Computed values

Formula; Space group; Theory; Energy of mixing from SnGe and SiGe in the Pmma structure [meV/atom]
SnSi3Ge4; Fmm2; LDA; 19.23